Computed values

## Ni2CoAl3 (P3m1)
PBEsol+DMFT results
largest lasting moment of a d shell in the paramagnet: 0.793 μB
largest instantaneous moment of a d shell: 1.579 μB
mass enhancement of the quasiparticles: 2.018

## monoclinic Ta2Co7 (C2/m), on the lattice of Hf2Co7
PBEsol+DMFT results
largest lasting moment of a d shell in the paramagnet: 0.578 μB
largest instantaneous moment of a d shell: 1.553 μB
mass enhancement of the quasiparticles: 1.837

## rhombohedral Na2CuSnCl6 (R3), at 0.5 GPa
PBEsol+DMFT results
largest lasting moment of a d shell in the paramagnet: 0.004 μB
largest instantaneous moment of a d shell: 0.201 μB
mass enhancement of the quasiparticles: 1.000

## rhombohedral RhTeBr (R3m)
PBEsol+DMFT results
largest lasting moment of a d shell in the paramagnet: 0.018 μB
largest instantaneous moment of a d shell: 1.168 μB

## orthorhombic Mn3FeZn2Al2 (Fmmm)
PBEsol+DMFT results
largest lasting moment of a d shell in the paramagnet: 2.670 μB
largest instantaneous moment of a d shell: 3.026 μB

## rhombohedral MoBiF6 (R-3)
PBEsol+DMFT results
largest lasting moment of a d shell in the paramagnet: 2.878 μB
largest instantaneous moment of a d shell: 2.970 μB

## Co2NiSi2 (R3m)
PBEsol+DMFT results
largest lasting moment of a d shell in the paramagnet: 0.133 μB
largest instantaneous moment of a d shell: 1.355 μB
mass enhancement of the quasiparticles: 1.356

## rhombohedral Fe3Si2 (R-3m)
PBEsol+DMFT results
largest lasting moment of a d shell in the paramagnet: 0.904 μB
largest instantaneous moment of a d shell: 1.897 μB
mass enhancement of the quasiparticles: 2.248

## BaCo2F6 (P-31m)
PBEsol+DMFT results
largest lasting moment of a d shell in the paramagnet: 2.929 μB
largest instantaneous moment of a d shell: 2.941 μB

## Ta2VO6 (P42/mnm), +2% biaxial strain in the (100) plane, other dimensions held
PBEsol+DMFT results
remark: not the ground state
largest lasting moment of a d shell in the paramagnet: 2.922 μB
largest instantaneous moment of a d shell: 3.011 μB

## tetragonal Hf3MnPd12 (P4/mmm), +1.5% shear strain between [001] and [110]
PBEsol+DMFT results
largest lasting moment of a d shell in the paramagnet: 4.169 μB
largest instantaneous moment of a d shell: 4.237 μB

## cubic palladium monosilicide (F-43m)
PBEsol+DMFT results
largest lasting moment of a d shell in the paramagnet: 0.015 μB
largest instantaneous moment of a d shell: 0.775 μB
mass enhancement of the quasiparticles: 1.009

## orthorhombic titanium monoselenide (Pnma), -3.6% biaxial strain in the (001) plane
PBEsol+DMFT results
largest lasting moment of a d shell in the paramagnet: 0.187 μB
largest instantaneous moment of a d shell: 1.629 μB
mass enhancement of the quasiparticles: 1.280

## tetragonal MgCrRh2 (P4/mmm)
PBEsol+DMFT results
largest lasting moment of a d shell in the paramagnet: 2.810 μB
largest instantaneous moment of a d shell: 3.238 μB

## trigonal VSn2Pt2S10 (P-3m1)
PBEsol+DMFT results
largest lasting moment of a d shell in the paramagnet: 1.173 μB
largest instantaneous moment of a d shell: 2.023 μB
mass enhancement of the quasiparticles: 2.040

## cubic Cs2InCrCl6 (Fm-3m), on the lattice of Cs2InCrBr6
PBEsol+DMFT results
largest lasting moment of a d shell in the paramagnet: 3.108 μB
largest instantaneous moment of a d shell: 3.263 μB